hexagonal YNb6Sn6 in P6/mmm by r²SCAN -> L* value 75, a* 2, yellowness (b*) 3, CIELAB chroma C* 4
Ca2Cu3Ga4Al in P-4m2 by r²SCAN -> L* value 83, a* -6, yellowness (b*) 13, CIELAB chroma C* 14